Calculated properties

At the DFT (PBE) level, RbC8 in No. 191 (-3% isotropic strain within the (0001) plane) (remark: doubtful) shows a near-Fermi-level density of states (DOS, window half-width ≈ 0.2 eV) of 0.213 states/eV per atom. According to PBE+D3(BJ), InGaAsSb in No. 160 (lattice fixed to that of InGaPSb) has a near-Fermi-level density of states (DOS, window half-width ≈ 0.2 eV) of 0.118 states/eV per atom. At the revPBE level, BC8 Sn shows a near-Fermi-level density of states (DOS, window half-width ≈ 0.2 eV) of 0.289 states/eV per atom. At the DFT-LDA level, Hf2Se3Te in P3m1 (on the lattice of Pt2Se3Te) shows a near-Fermi-level density of states (DOS, window half-width ≈ 0.2 eV) of 0.256 states/eV per atom. At the DFT (r2SCAN) level, Ir2PtPdSi4 in No. 6 (+1.6% isotropic strain within the (001) plane) shows a near-Fermi-level density of states (DOS, window half-width ≈ 0.2 eV) of 0.151 states/eV per atom, a ΔE vs. the undeformed cell of 8.080 meV atom⁻¹ and a direction-averaged in-plane stress σ_ip (positive for tension) of 5.378 GPa. At the RPBE level, NaAgSn in P63/mmc shows a near-Fermi-level density of states (DOS, window half-width ≈ 0.2 eV) of 0.391 states/eV per atom. According to DFT (r2SCAN), RuCoSi2 in No. 123 has a near-Fermi-level density of states (DOS, window half-width ≈ 0.2 eV) of 0.410 states/eV per atom and an average Fermi velocity of 4.113 10⁵ m/s. At the DFT (PBEsol) level, MnCu3 in Cmmm (+1.5% uniaxial strain along [010]) (remark: not the ground state) shows a near-Fermi-level density of states (DOS, window half-width ≈ 0.2 eV) of 0.470 states/eV per atom, an average Fermi velocity of 4.346 10⁵ m/s, a spin polarization near the Fermi level of -28.68 %, a maximum local spin moment of 3.182 μ_B, a ΔE vs. the undeformed cell of 0.677 meV atom⁻¹ and an applied uniaxial stress (σ > 0 for tension) of 1.218 GPa. According to DFT (PBE), ReO3 in No. 182 has a near-Fermi-level density of states (DOS, window half-width ≈ 0.2 eV) of 0.216 states/eV per atom. At the DFT-LDA level, Fe4Co3Pd in No. 229 (+2.4% [001]/[110] shear strain) shows a near-Fermi-level density of states (DOS, window half-width ≈ 0.2 eV) of 1.108 states/eV per atom, a spin polarization near the Fermi level of -72.72 %, a maximum local spin moment of 2.695 μ_B, a ΔE vs. the undeformed cell of 2.806 meV atom⁻¹ and a shearing stress of 3.385 GPa. At the DFT (r2SCAN) level, PtAg5 in P-3m1 shows a near-Fermi-level density of states (DOS, window half-width ≈ 0.2 eV) of 0.280 states/eV per atom. At the DFT (PBEsol) level, zincblende GaBi in No. 216 shows a near-Fermi-level density of states (DOS, window half-width ≈ 0.2 eV) of 0.108 states/eV per atom, a modulus of rigidity (Hill average) of 21.27 GPa, a Young's modulus (Voigt–Reuss–Hill average) of 54.60 GPa, an elastic tensor component C11 of 60.89 GPa, an elastic tensor component C12 of 32.67 GPa and an elastic tensor component C44 of 27.99 GPa. At the DFT (PBE) level, zincblende CoN (-3.6% axial strain in the [111] direction) shows a near-Fermi-level density of states (DOS, window half-width ≈ 0.2 eV) of 0.730 states/eV per atom, an average Fermi velocity of 4.856 10⁵ m/s, a ΔE vs. the undeformed cell of 6.802 meV atom⁻¹ and an applied uniaxial stress (σ > 0 for tension) of -6.592 GPa. At the DFT-LDA level, Hf3Nb2C5 in No. 166 (+1.6% isotropic strain within the (0001) plane) shows a near-Fermi-level density of states (DOS, window half-width ≈ 0.2 eV) of 0.262 states/eV per atom, a ΔE vs. the undeformed cell of 10.71 meV atom⁻¹ and a direction-averaged in-plane stress σ_ip (positive for tension) of 9.205 GPa. At the PBE+rVV10L level, HfSTe in No. 156 (remark: doubtful) shows a near-Fermi-level density of states (DOS, window half-width ≈ 0.2 eV) of 0.210 states/eV per atom. According to DFT (PBEsol), Ag2AuBr3 in No. 164 (remark: doubtful) has a near-Fermi-level density of states (DOS, window half-width ≈ 0.2 eV) of 0.050 states/eV per atom. At the WC level, TiCr2Si6 in No. 21 shows a near-Fermi-level density of states (DOS, window half-width ≈ 0.2 eV) of 0.564 states/eV per atom. According to DFT (PBEsol), ordered Ta0.5Nb0.5C in No. 123 has a near-Fermi-level density of states (DOS, window half-width ≈ 0.2 eV) of 0.338 states/eV per atom and an average Fermi velocity of 8.476 10⁵ m/s. According to DFT (PBEsol), Cr3PdN in No. 221 (remark: doubtful) has a near-Fermi-level density of states (DOS, window half-width ≈ 0.2 eV) of 1.372 states/eV per atom, a modulus of rigidity (Hill average) of 154.2 GPa, a Young's modulus (Voigt–Reuss–Hill average) of 391.9 GPa, an elastic tensor component C11 of 551.2 GPa, an elastic tensor component C12 of 152.8 GPa and an elastic tensor component C44 of 129.8 GPa. At the DFT (r2SCAN) level, Cr3GaO in No. 221 shows a near-Fermi-level density of states (DOS, window half-width ≈ 0.2 eV) of 0.771 states/eV per atom. At the DFT (PBEsol) level, TaGe2 in Fddd shows a near-Fermi-level density of states (DOS, window half-width ≈ 0.2 eV) of 0.398 states/eV per atom. Experiment gives TaC (Fm-3m) a shear modulus of 220 GPa (B1, 300 K), a Young's modulus of 550 GPa, a C11 of 595 GPa (B1, single crystal, ultrasonics) and a C12 of 150 GPa (B1, single crystal, neutron data). At the DFT (PBEsol) level, rock-salt TaC in Fm-3m shows a near-Fermi-level density of states (DOS, window half-width ≈ 0.2 eV) of 0.312 states/eV per atom, an average Fermi velocity of 9.611 10⁵ m/s, a modulus of rigidity (Hill average) of 231.6 GPa, a Young's modulus (Voigt–Reuss–Hill average) of 567.8 GPa, an elastic tensor component C11 of 779.6 GPa and an elastic tensor component C12 of 128.3 GPa. At the DFT (PBE) level, Co2Ir2GeSi3 in Pm (on the lattice of Co2Ni2GeSi3) shows a near-Fermi-level density of states (DOS, window half-width ≈ 0.2 eV) of 0.508 states/eV per atom. According to DFT (r2SCAN), Ti3Sn in No. 221 has a near-Fermi-level density of states (DOS, window half-width ≈ 0.2 eV) of 1.194 states/eV per atom, a modulus of rigidity (Hill average) of 49.17 GPa, a Young's modulus (Voigt–Reuss–Hill average) of 130.1 GPa, an elastic tensor component C11 of 145.4 GPa, an elastic tensor component C12 of 111.2 GPa and an elastic tensor component C44 of 96.19 GPa. At the DFT (PBEsol) level, TiMoN2 in No. 187 shows a near-Fermi-level density of states (DOS, window half-width ≈ 0.2 eV) of 0.343 states/eV per atom and an average Fermi velocity of 2.071 10⁵ m/s. At the DFT (PBE) level, MnFeCo3Ni3 in No. 115 ((001) in-plane biaxial strain of +2%, no out-of-plane cell relaxation) shows a near-Fermi-level density of states (DOS, window half-width ≈ 0.2 eV) of 1.064 states/eV per atom, a spin polarization near the Fermi level of -38.45 %, a maximum local spin moment of 3.098 μ_B, a ΔE vs. the undeformed cell of 9.316 meV atom⁻¹ and a direction-averaged in-plane stress σ_ip (positive for tension) of 6.512 GPa. At the DFT (r2SCAN) level, PtPd3Si4 in No. 6 shows a near-Fermi-level density of states (DOS, window half-width ≈ 0.2 eV) of 0.267 states/eV per atom. According to DFT-LDA, MnCoPd3Pt3 in No. 25 has a near-Fermi-level density of states (DOS, window half-width ≈ 0.2 eV) of 1.342 states/eV per atom, a spin polarization near the Fermi level of -38.79 % and a maximum local spin moment of 3.769 μ_B. According to DFT-LDA, Pt2PdNiSi4 in Pm (-1% biaxial strain in the (010) plane) has a near-Fermi-level density of states (DOS, window half-width ≈ 0.2 eV) of 0.253 states/eV per atom, a ΔE vs. the undeformed cell of 2.163 meV atom⁻¹ and a direction-averaged in-plane stress σ_ip (positive for tension) of -2.645 GPa. According to WC, BaSnO2S in No. 123 (remark: doubtful) has a near-Fermi-level density of states (DOS, window half-width ≈ 0.2 eV) of 0.124 states/eV per atom. At the DFT (PBEsol) level, a sheet of HfNbSe4 (ΔL/L_0 = +1% along the in-plane direction orthogonal to a shortest lattice vector, other dimensions clamped) (remark: doubtful) shows a near-Fermi-level density of states (DOS, window half-width ≈ 0.2 eV) of 0.429 states/eV per atom. At the DFT-LDA level, TaMoC2 in R-3m shows a near-Fermi-level density of states (DOS, window half-width ≈ 0.2 eV) of 0.425 states/eV per atom and an average Fermi velocity of 5.984 10⁵ m/s.